r2SCAN run on PtLa6Se5 (#12), Hf_La center (site 1 of 2), 1 in 18 finished: density of states within about 0.4 eV of the Fermi level = 0.583 states/eV per atom
r2SCAN run on M-TaYO4, Cr_Y center, 1 in 4 (remark: doubtful: it includes the strain energy of another functional's geometry) finished: substitution energy = 6.10 eV
SevenNet-l3i5 (machine-learned potential) run on GaCu2Mn (110) (#225), 6.2 Å film finished: surface energy = 1.15 J/m²
HSE06 run on Zr3Hf2Sb3 (#193), Sb_i^{0} center, 32-atom cell, from the pure elements (remark: doubtful: it includes the strain energy of another functional's geometry) finished: formation energy = -1.56 eV
N12 run on MgHgSe2 (Cm) finished: volume = 27.5 Å³ per atom
HSE06 run on Bi2ZnCaBa (100) (#36), 4.8 Å film finished: mean distance to the nearest neighbour = 2.920 Å, distance between the film's outermost nuclei = 4.358 Å, shortest distance between two atoms = 2.704 Å
PBEsol run on Pd6Ba2BAs (#12), H_i^{0} center, 30-atom cell, from the pure elements finished: formation energy = -0.19 eV
r2SCAN run on Cu3Ag2 (10-11) (#166), 9.4 Å film finished: work function = 4.27 eV
MS-PBEl run on kotulskite (PdTe) finished: density of states within about 0.4 eV of the Fermi level = 0.505 states/eV per atom
PET-OMat-S (machine-learned potential) run on InAlPSb (Cc), (010) surface, 17.0 Å film finished: surface energy = 0.52 J/m²
PBEsol run on Ni2Ti3Zr2 (#12), Au_Ni center, 1 in 8 finished: density of states within about 0.4 eV of the Fermi level = 1.183 states/eV per atom
BEEF-vdW run on NiIr4La2Ge3 (#115), Pt_Ir center (site 2 of 3), 1 in 12 (remark: doubtful: it includes the strain energy of another functional's geometry) finished: substitution energy = -0.18 eV